DFT results

r²SCAN predicts that the monoclinic Ti3Zr2Si4(010) surface (P21/c) (slab thickness = 10.2 Å) has a density of states within about 0.2 eV of the Fermi level of 0.711 states/eV per atom.
HSE06 predicts that the orthorhombic Ni2Nb2GeSi(110) surface (Pmc21) (slab thickness = 9.8 Å) has a density of states within about 0.2 eV of the Fermi level of 0.435 states/eV per atom.
v2-sregTM gives the trigonal AlMo2(10-11) surface (P-3m1) (slab thickness = 11.0 Å) a density of states within about 0.2 eV of the Fermi level of 0.585 states/eV per atom.
r²SCAN predicts that the (10-11) surface of Nb6Ru7 (R-3m) (4.4 Å film) has a density of states within about 0.2 eV of the Fermi level of 0.982 states/eV per atom.